Formula; Symmetry; System; Theory; Remark; Result
RuTiSr2O6; P4/mmm, #123; on the lattice of Ba2TiRuO6; GGA-PBEsol; doubtful; spin polarization near E_F 4.46 %
VSnSe4; -; sheet, -2% uniaxial strain along a shortest lattice vector; GGA-PBE; doubtful; "spin polarization near E_F 6.41 %; maximum atom-resolved spin moment 0.184 Bohr magnetons"
VTiO4; Imm2, #44; -; r²SCAN; doubtful: differences from other cells or methods may come from unequal k-meshes, smearings or other settings; spin polarization near E_F 99.99 %
LaCeH6; R-3m; -3.6% biaxial strain in the (11-20) plane, other dimensions held; GGA-PBEsol; -; "spin polarization near E_F 95.67 %; maximum atom-resolved spin moment 0.867 Bohr magnetons; energy relative to the unstrained structure 18.53 meV/atom; mean in-plane stress σ_∥ (positive = tensile) -8.296 GPa"
Ni9LaMg2; R-3m, #166; -; GGA-PBEsol; doubtful; spin polarization near E_F -20.68 %
MoNiBa2Se6; Fm-3m, #225; at 3 GPa; GGA-PBE; doubtful; "spin polarization near E_F 19.82 %; maximum atom-resolved spin moment 0.995 Bohr magnetons"
Co4CaO8; R-3m, #166; -1% uniaxial strain along [0001]; GGA-PBEsol; doubtful: the average over energy may be far from the value at the Fermi level itself, and can even change the other way; spin polarization near E_F -60.84 %
AgGaMn6N2; Fm-3m, #225; -; LDA; -; spin polarization near E_F 14.76 %
ReMnPt4Ga2; R-3m; -; GGA-PBEsol; -; "spin polarization near E_F -8.16 %; maximum atom-resolved spin moment 3.622 Bohr magnetons"
PdFe3Li3O8; R-3m, #166; +1.6% biaxial strain in the (0001) plane; GGA-PBEsol; -; "spin polarization near E_F -15.28 %; maximum atom-resolved spin moment 3.792 Bohr magnetons; energy relative to the unstrained structure 4.130 meV/atom; mean in-plane stress σ_∥ (positive = tensile) 4.428 GPa"
VTe2; -; sheet; GGA-PBEsol; -; spin polarization near E_F -22.32 %
PtNiPdFe; P4/mmm, #123; -; GGA-PBEsol; -; "spin polarization near E_F -58.94 %; maximum atom-resolved spin moment 3.087 Bohr magnetons"
In2Co6Mn3Sb; P-3m1, #164; -; GGA-PBEsol; doubtful: the average over energy may be far from the value at the Fermi level itself, and can even change the other way; spin polarization near E_F 29.63 %
TiReSe4; P-6m2; -; r2SCAN+rVV10; -; "spin polarization near E_F 66.44 %; maximum atom-resolved spin moment 0.629 Bohr magnetons"
Al4CoRhMo2; R-3m, #166; at 12 GPa; GGA-PBE; doubtful; spin polarization near E_F -55.99 %
VNb2HfO8; Cmmm, #65; -; GGA-PBEsol; -; "spin polarization near E_F 62.40 %; maximum atom-resolved spin moment 1.443 Bohr magnetons"
NiMnCoFe3; P4mm, #99; +1.2% shear strain between [001] and [110]; LDA; -; "spin polarization near E_F 2.78 %; maximum atom-resolved spin moment 1.500 Bohr magnetons; energy relative to the unstrained structure 0.903 meV/atom; shearing stress 2.460 GPa"
Ru2SnBaO6; P4/mmm, #123; -; GGA-PBE; -; "spin polarization near E_F -9.50 %; maximum atom-resolved spin moment 1.032 Bohr magnetons"